Calculated properties

[DFT-PBEsol] Cd3ZnSe3Te (P3m1): bulk modulus B = 51 GPa
[hybrid DFT (HSE06)] ordered Al0.6In0.4As (Imm2): lowest zone-centre optic mode frequency (negative when imaginary) = 53.59 cm^-1